First-principles data

orthorhombic O2Ti (space group Pnma) / GFN1-xTB (tight binding) (remark: doubtful: it relaxed to a cell whose proportions differ from the given one's by over 8%) / theoretical direct band gap: 2.125 eV; vs experiment: O2Ti (anatase, I41/amd): smallest direct gap 3.5 eV
trigonal S4Sn3Zn (space group P3m1) / PW91 (remark: doubtful: it relaxed to a cell whose proportions differ from the given one's by over 8%) / average volume per atom: 30 A^3/atom